Calculated properties

Within hybrid DFT (HSE06), Ni3PdTe8 [C2/m, monoclinic] is found to have a density of states N(E) averaged over approximately E_F ± 0.4 eV of 0.390 states/eV per atom.